Simulation summary

1. HfTiGe2Si2 (F222, #22): PET-OMat-S (machine-learned potential) formation energy per atom -0.43 eV per atom
2. wurtzite AlSb: PBE lattice parameter along the a axis 4.387 Å, c-axis lattice parameter 7.214 Å, crystal density 4.108 g cm⁻³, mean nearest-neighbour (NN) spacing 2.690 Å, average distance d_avg from Al to the 4 nearest atoms 2.693 Å; vs measured: AlSb (F-43m): density 4.18 g/cm³ (solid at its melting point)